{"formula": "TaRuAs", "sg": "No. 62", "xc": "r2SCAN", "Drude plasma energy ħΩ_p [eV]": 1.97, "square root of the mean-square Fermi velocity [×10⁵ m/s]": 3.26, "electrical resistivity times electron MFP [×10⁻¹⁶ Ω m²]": 42.7, "lowest Drude plasma frequency [eV]": 1.55, "largest principal value of ω_p [eV]": 2.23, "resistivity × MFP along the best axis [×10⁻¹⁶ Ω m²]": 36.3}
{"formula": "La₅PdTe₄", "sg": "No. 139", "xc": "r²SCAN+rVV10", "Drude plasma energy ħΩ_p [eV]": 2.65, "square root of the mean-square Fermi velocity [×10⁵ m/s]": 3.48, "electrical resistivity times electron MFP [×10⁻¹⁶ Ω m²]": 26.2, "lowest Drude plasma frequency [eV]": 2.50, "largest principal value of ω_p [eV]": 2.72, "resistivity × MFP along the best axis [×10⁻¹⁶ Ω m²]": 24.6}
{"formula": "IrCu₄Zn₃", "sg": "No. 71", "xc": "r2SCAN", "Drude plasma energy ħΩ_p [eV]": 5.67, "square root of the mean-square Fermi velocity [×10⁵ m/s]": 7.46, "electrical resistivity times electron MFP [×10⁻¹⁶ Ω m²]": 12.1, "lowest Drude plasma frequency [eV]": 5.28, "largest principal value of ω_p [eV]": 5.91, "resistivity × MFP along the best axis [×10⁻¹⁶ Ω m²]": 11.1}
{"formula": "NbFe4Al", "sg": "F-43m", "xc": "r2SCAN", "Drude plasma energy ħΩ_p [eV]": 3.10, "square root of the mean-square Fermi velocity [×10⁵ m/s]": 3.14, "electrical resistivity times electron MFP [×10⁻¹⁶ Ω m²]": 17.3, "transport spin polarization [%]": 8}
{"formula": "LaY₃Al₄", "sg": "No. 123", "xc": "r2SCAN", "Drude plasma energy ħΩ_p [eV]": 3.45, "square root of the mean-square Fermi velocity [×10⁵ m/s]": 5.69, "electrical resistivity times electron MFP [×10⁻¹⁶ Ω m²]": 25.8, "lowest Drude plasma frequency [eV]": 3.40, "largest principal value of ω_p [eV]": 3.47, "resistivity × MFP along the best axis [×10⁻¹⁶ Ω m²]": 25.6}
{"formula": "HfCrAs₂", "sg": "No. 164", "xc": "r2SCAN", "Drude plasma energy ħΩ_p [eV]": 3.00, "square root of the mean-square Fermi velocity [×10⁵ m/s]": 4.21, "electrical resistivity times electron MFP [×10⁻¹⁶ Ω m²]": 24.5, "lowest Drude plasma frequency [eV]": 2.22, "largest principal value of ω_p [eV]": 3.32, "resistivity × MFP along the best axis [×10⁻¹⁶ Ω m²]": 19.4}
{"formula": "CeRh₂Sn", "sg": "No. 38", "xc": "r2SCAN", "Drude plasma energy ħΩ_p [eV]": 1.48, "square root of the mean-square Fermi velocity [×10⁵ m/s]": 2.21, "electrical resistivity times electron MFP [×10⁻¹⁶ Ω m²]": 55.7, "lowest Drude plasma frequency [eV]": 1.27, "largest principal value of ω_p [eV]": 1.67, "resistivity × MFP along the best axis [×10⁻¹⁶ Ω m²]": 43.7}
{"formula": "SrPdCuSn₂", "sg": "No. 119", "xc": "r2SCAN", "Drude plasma energy ħΩ_p [eV]": 5.41, "square root of the mean-square Fermi velocity [×10⁵ m/s]": 7.61, "electrical resistivity times electron MFP [×10⁻¹⁶ Ω m²]": 13.6, "lowest Drude plasma frequency [eV]": 5.22, "largest principal value of ω_p [eV]": 5.77, "resistivity × MFP along the best axis [×10⁻¹⁶ Ω m²]": 13.6}